Compound & Space group & Case & Theory & Remark & Result \\
\hline
InMnY₃S₇ & #173 & - & r²SCAN & - & mean-field estimate of the ordering temperature 285 K; θ$_{CW}$ -294 K; total magnon bandwidth W$_{mag}$ 29 meV; maximum spin wave speed c$_{max}$ 14 km/s; lowest magnon velocity 0.74 km/s \\
tetragonal Hf-Ta-Ir compound HfTa$_{2}$Ir$_{9}$ & P4/mmm & - & r²SCAN & - & EFG V$_{zz}$ (Hf) 2.49 ×10²¹ V/m²; absolute value of the nuclear quadrupole coupling constant of hafnium 203 MHz; highest zero-field quadrupole resonance frequency of the Hf nuclei 43.4 MHz \\
monoclinic gold bismuth antimonide AuBi$_{2}$Sb$_{2}$ & C2/m & - & r²SCAN+rVV10 & - & EFG V$_{zz}$ (Au) 9.17 ×10²¹ V/m²; EFG asymmetry (Au) 1; absolute value of the nuclear quadrupole coupling constant of gold 121 MHz; highest zero-field quadrupole resonance frequency of the Au nuclei 69.9 MHz; EFG asymmetry (Bi) 0.03 \\
monoclinic La-Ni-Zn compound La$_{4}$NiZn & P2$_{1}$/m & - & r²SCAN & - & absolute value of the nuclear quadrupole coupling constant of zinc 9.33 MHz; highest zero-field quadrupole resonance frequency of the Zn nuclei 2.74 MHz \\
hexagonal Mg-In compound MgIn$_{5}$ & P-6m2 & - & r²SCAN & - & E_above_hull 54 meV/atom \\
orthorhombic thallium gold thorium telluride TlAuThTe$_{3}$ & Cmcm & - & r²SCAN+rVV10 & - & EFG V$_{zz}$ (Au) -4.22 ×10²¹ V/m²; EFG asymmetry (Au) 0.22; absolute value of the nuclear quadrupole coupling constant of gold 55.8 MHz; highest zero-field quadrupole resonance frequency of the Au nuclei 28.1 MHz \\
monoclinic strontium titanium tin oxide Sr$_{2}$TiSnO$_{6}$ & C2/m & electron carriers & HSE06 + SOC & - & maximum power factor per unit relaxation time (PF/τ) for Seebeck magnitudes ≥ 100 μV/K at room temperature 3.1 ×10¹⁰ W/(m K² s) \\
In$_{2}$AsP(001)–Au$_{3}$Zn interface & - & - & r²SCAN & - & interface energy 0.66 J m⁻² \\
cubic V-Cr-Fe-Ga compound VCrFeGa & F-43m & - & r²SCAN & - & plasma frequency 3.70 eV; RMS Fermi velocity 3.21 ×10⁵ m/s; ρ$_{0λ}$ product 12.1 ×10⁻¹⁶ Ω m²; degree of spin polarization of the current 44 % \\
ScMg2Ir2 & Cmmm & - & r²SCAN & - & EFG V$_{zz}$ (Ir) 18.0 ×10²¹ V/m²; EFG asymmetry (Ir) 0.21; absolute value of the nuclear quadrupole coupling constant of iridium 355 MHz; highest zero-field quadrupole resonance frequency of the Ir nuclei 179 MHz \\
monoclinic Sr-Ni-Cu compound Sr$_{8}$NiCu$_{2}$ & C2/m & - & r²SCAN+rVV10 & - & 3d-projected electron count per Ni site in the occupied bands 9.2; centroid of the occupied Ni 3d PDOS (E$_{F}$ = 0) -1.47 eV; 3d-projected electron count per Cu site in the occupied bands 9.9; centroid of the occupied Cu 3d PDOS (E$_{F}$ = 0) -2.91 eV \\
Ge2SeS & Pmc21 & Nd on Ge's site, site 2a at 0 0.11 0 & HSE & 4f levels left out & (-1/+1) thermodynamic transition level above the valence band edge 1.14 eV; (-1/+1) thermodynamic transition level below the conduction band edge 0.42 eV \\
triclinic cerium hafnium oxide CeHf$_{3}$O$_{8}$ & P-1 & - & GW (G0W0 from r²SCAN) & - & calculated smallest direct gap 4.11 eV; VBM quasiparticle weight Z 0.75; quasiparticle weight at the conduction band minimum 0.59; calculated E$_{gap}$ with SO coupling 4.01 eV; calculated lowest direct bandgap including spin-orbit interaction 4.01 eV \\
wadsleyite (magnesium orthosilicate) & Imma & Mg interstitial, under the most favorable growth conditions for the defect & r²SCAN with HSE06 band edges & further charges may be stable & defect formation energy at the valence band maximum (q = +2) -3.80 eV; defect formation energy at the valence band maximum (q = +1) 1.72 eV; defect formation energy at the valence band maximum (q = 0) 6.79 eV \\
rhombohedral platinum gallium germanide Pt$_{6}$Ga$_{8}$Ge & R-3 & - & r²SCAN & - & EFG V$_{zz}$ (Pt) -1.38 ×10²¹ V/m²; EFG asymmetry (Pt) 0.89 \\
cubic Ir$_{2}$CuS$_{4}$ & - & - & r²SCAN & - & EFG V$_{zz}$ (Ir) -11.2 ×10²¹ V/m²; EFG asymmetry (Ir) 0.00; absolute value of the nuclear quadrupole coupling constant of iridium 221 MHz; highest zero-field quadrupole resonance frequency of the Ir nuclei 110 MHz \\
trigonal Ca-Ag-Au compound Ca$_{2}$AgAu$_{6}$ & P-3m1 & - & r²SCAN & - & EFG V$_{zz}$ (Au) -16.4 ×10²¹ V/m²; EFG asymmetry (Au) 0.56; absolute value of the nuclear quadrupole coupling constant of gold 218 MHz; highest zero-field quadrupole resonance frequency of the Au nuclei 114 MHz \\
trigonal MoW$_{3}$Se$_{4}$S$_{4}$ & P3m1 & electron carriers & r²SCAN + SOC & The undoped crystal's own electrons and holes change the coefficient by 10 μV/K or more up to 10¹⁸ per cm³ at 900 K, and the second set's often at heavier doping and lower temperature too. Those values hang on the gap, and on giving electrons and holes the same relaxation time. r2SCAN usually makes a gap too narrow. HSE06 gives these bands a gap of 0.95 eV & maximum power factor per unit relaxation time (PF/τ) for Seebeck magnitudes ≥ 100 μV/K at 600 K 20 ×10¹⁰ W/(m K² s) \\
monoclinic calcium indium nitride Ca$_{2}$InN$_{2}$ & C2/m & - & r²SCAN & - & magnetization M 0.00 μB/atom \\
Y6MoO12 & R-3 & interstitial Mo & r²SCAN with HSE06 band edges & further charges may be stable & (+2/+3) thermodynamic transition level above the valence band edge 2.70 eV; (+2/+3) thermodynamic transition level below the conduction band edge 0.95 eV \\
cubic vanadium gold germanide V$_{6}$AuGe & Pm-3 & gold-197 Mössbauer spectra & r²SCAN & - & Mössbauer quadrupole splitting of gold 0.51 mm/s; EFG V$_{zz}$ (Au) 4.84 ×10²¹ V/m²; EFG asymmetry (Au) 0.00 \\
orthorhombic lithium gold iodide Li$_{3}$AuI$_{4}$ & Pmn2$_{1}$ & gold-197 Mössbauer spectra & r²SCAN+rVV10 & - & Mössbauer quadrupole splitting of gold -0.51 mm/s; EFG V$_{zz}$ (Au) -4.76 ×10²¹ V/m²; EFG asymmetry (Au) 0.20 \\
monoclinic lithium lead mercury fluoride Li$_{2}$PbHgF$_{8}$ & C2/m & - & r²SCAN & - & EFG V$_{zz}$ (Hg) -33.5 ×10²¹ V/m²; EFG asymmetry (Hg) 0.71; absolute value of the nuclear quadrupole coupling constant of mercury 314 MHz; highest zero-field quadrupole resonance frequency of the Hg nuclei 170 MHz \\
orthorhombic Ti-V-Al compound Ti$_{2}$VAl$_{3}$ & Cmmm & - & r²SCAN + SOC & - & μ$_{orb}$ of Ti (spins ∥ c) -0.011 Bohr magnetons \\